With r2SCAN+rVV10, we obtain for NaInP2 (P-421m) an elastic shear modulus of 18 GPa and an E of 46 GPa.
Calculations on CsAgSe (No. 63) with a learned potential, at 300 K with vibrations, on a structure that the potential relaxed and DFT didn't yield a MLIP atomic volume at 300 K with phonon contributions of 35.46 Å³ per atom.
Calculations on Cs₇Lu₃Ga₄HfO₁₆(101) surface (No. 81) with r2SCAN meta-GGA (remark: may be polar) yield a γ_surf of 0.80 J/m².
Calculations on AlTi₄Si₂N₈ (No. 166) with r2SCAN meta-GGA yield an enthalpy of formation of -1.58 eV per atom.
Calculations on ZnTiMoO₆ (No. 18) with r2SCANh yield a cell volume per atom of 10.8 Å³ per atom.
Calculations on Ti₃Ag₇C₂(0001) surface (No. 164) with r2SCAN meta-GGA yield a γ_surf of 0.87 J/m².
Calculations on Ag₄PbNiO₆ (No. 143) (temperature: 300) with Boltzmann equation in PET-MAD, on a structure that the potential relaxed and DFT didn't yield a κ_C/(κ_P + κ_C) at 300 K (phonon BTE, ML potential) of 16.97 %, a Γ_4ph/Γ_total of heat-carrying modes (300 K, BTE, ML potential) of 10.5 %, a MFP below which phonons contribute 50% of κ_lat at 300 K (ML potential, BTE) of 5.2 nm, a κ_ph(300 K) along a from Boltzmann transport with a machine-learned force field of 1.19 W/mK, a bb component of the lattice thermal conductivity tensor at 300 K (BTE with MLIP force constants) of 1.19 W/mK and a c-axis κ_lat at 300 K from Boltzmann transport with a machine-learned force field of 2.08 W/mK.
Calculations on NaCl-type americium(II) oxide with r2SCAN meta-GGA yield an elastic shear modulus of 60 GPa and an E of 154 GPa.
Calculations on ScSbO₄ (No. 13) with Boltzmann equation in r2SCAN yield a wave-like tunneling fraction of the lattice thermal conductivity at 300 K from the Boltzmann transport equation with r2SCAN of 2.07 %, a κ_L,max/κ_L,min at 300 K (r2SCAN, BTE) of 1.24, a worst-direction phonon thermal conductivity k_ph at 300 K (Boltzmann transport, r2SCAN) of 14.57 W/mK, a mean relative spectral width of the phonon modes at 300 K from Boltzmann transport theory at the r²SCAN level of 1.01 % and an average κ_L at 300 K (BTE, r2SCAN) of 15.88 W/mK.
With HSE06 hybrid DFT, we obtain for Mg₄CrS₅ (No. 12) a calculated band gap of 1.85 eV.
With AMSET without the carriers' screening of phonons (r2SCAN's bands fitted to HSE06's, with spin-orbit coupling), we obtain for ordered In₀.₂₅Al₀.₇₅Sb (No. 121) (temperature: 600, bands: hse06, carriers: electrons, doping: 19) a 1/τ_POP (electrons, pure crystal, 600 K) of 23.5 per ps and a Seebeck coefficient calculated with AMSET at 600 K and an electron concentration of 10¹⁹ cm⁻³ of -375 uV/K.
With r2SCAN+rVV10, we obtain for TlS (P63/mmc) a ρ_calc of 7.04 g/cm^3, an E_compound − E_competing phases of 129 meV atom⁻¹, a cohesive energy (E_coh) of 2.92 eV per atom and a total DOS at the Fermi energy of 0.01 per eV per atom. Experiment gives TlS (tetragonal, I4/mcm) a density of 7.61 g/cm³.
Calculations on CuGaTeSe (No. 9) (temperature: 300) with Boltzmann equation in PET-MAD, on a structure that the potential relaxed and DFT didn't yield a direction-averaged lattice thermal conductivity at 300 K from the phonon BTE with a machine-learning interatomic potential of 7.47 W/mK, a BTE-calculated κ_latt in the direction of easiest heat flow at 300 K (ML interatomic potential) of 8.01 W/mK, a Boltzmann-transport lattice thermal conductivity κ_l along the poorest-conducting direction at 300 K from a machine-learned force field of 7.18 W/mK, a κ_L,max/κ_L,min at 300 K (MLIP, BTE) of 1.11, a κ_L,avg (300 K, isotopically pure, BTE, MLIP) of 7.56 W/mK and a mode-averaged relative phonon linewidth ⟨Γ/ω⟩ (MLFF + BTE, 300 K) of 1.72 %.
With r2SCAN meta-GGA, we obtain for ScFeC₂ (No. 129) an enthalpy of formation of -0.29 eV per atom.
Calculations on PbSiF6 (P42/mcm) with HSE06 hybrid DFT yield a calculated direct band gap of 7.16 eV and a calculated E_gap with SO coupling of 6.54 eV.
With r2SCAN meta-GGA, we obtain for zircon-type scandium(III) phosphate (No. 141) a ρ_calc of 3.69 g/cm^3, an E_compound − E_competing phases of -151 meV atom⁻¹ and a cohesive energy (E_coh) of 6.29 eV per atom. Experimentally, it has a density of 3.7 g/cm³ (tetragonal).